diamond (carbon), Au<sub>C</sub> center, neutral charge state, spin magnetic moment 3 μ<sub>B</sub> by r2SCAN meta-GGA → off-centre shift of gold relative to the lattice site 0.00 Å